- rhombohedral La₂O₆SnZn in R3̄, rhombohedral: DFT-r2SCAN density 7.10 g/cm³
- cubic AgAlLi₂ in F4̄3m, cubic: DFT-r2SCAN states at the Fermi level per eV per atom of its element (Ag 4d) 0.065, states at the Fermi level per eV per atom of its element (Al 3p) 0.83
- Cr2TeO6 in P42/mnm: r2SCAN+U electrons per atom (filled shells, O 2p) 5.0, band centre from the valence band top (filled shells, O 2p) -3.70 eV
- hexagonal Hf₂Sb₃Zr₃ in P6₃/mcm, hexagonal: DFT-r2SCAN sizes of spin moments (with spin-orbit coupling, Zr) 0.19 μB, net spin moment (with spin-orbit coupling) 1.01 μB per formula unit
- trigonal Li₃CmAs₂ in P3̄m1, trigonal: DFT-r2SCAN states at the Fermi level per eV per atom of its element (Cm 6d) 0.037, states at the Fermi level per eV per atom of its element (Cm 5f) 0.001, states at the Fermi level per eV per atom of its element (As 4s) 0.00, states at the Fermi level per eV per atom of its element (As 4p) 0.011
- cubic FeGeMnV in F4̄3m, cubic: DFT-r2SCAN electrons per atom (filled shells, Ge 4s) 1.3, band centre from the Fermi level (filled shells, Ge 4s) -10.56 eV, electrons per atom (filled shells, Ge 4p) 3.2, band centre from the Fermi level (filled shells, Ge 4p) -4.90 eV
- tetragonal Hf₂Pt₃ in I4/mmm, tetragonal: DFT-r2SCAN permittivity at 633 nm (ε1) 5.9, permittivity at 633 nm (ε2) 6.5
- triclinic La₃Mo₂O₁₀ in P1, triclinic: r2SCAN+U electrons per atom (filled shells, La 5d) 1.1, band centre from the valence band top (filled shells, La 5d) -4.48 eV, electrons per atom (filled shells, La 4f) 0.2, band centre from the valence band top (filled shells, La 4f) -3.30 eV, electrons per atom (filled shells, Mo 4d) 3.4, band centre from the valence band top (filled shells, Mo 4d) -5.67 eV
- orthorhombic As₃Cr₄P in Pmm2, orthorhombic: DFT-r2SCAN nearest neighbours (Cr–P) 2.47 Å, nearest neighbours (Cr–As) 2.51 Å
- Nd3Os in Pnma: DFT-r2SCAN electrons per atom (filled shells, Nd 5d) 2.2, band centre from the Fermi level (filled shells, Nd 5d) -1.64 eV, electrons per atom (filled shells, Os 5d) 7.2, band centre from the Fermi level (filled shells, Os 5d) -2.00 eV
- orthorhombic In₄Ni₂Tb₅ in Pbam, orthorhombic: DFT-r2SCAN elastic constant (C11) 111 GPa, elastic constant (C12) 46.0 GPa, elastic constant (C13) 58.2 GPa, elastic constant (C22) 130 GPa, elastic constant (C23) 50.7 GPa, elastic constant (C33) 97.0 GPa
- orthorhombic H₂Pa₂Te₃ in Immm, orthorhombic: DFT-r2SCAN net moment 0.3 μB/atom